Computed values

scheelite-type LuVO4 (I41/a); DFT-PBEsol; formation energy -3.05 eV/atom
IrCo2Si6 (P-3m1); DFT-PBEsol; formation energy -0.56 eV/atom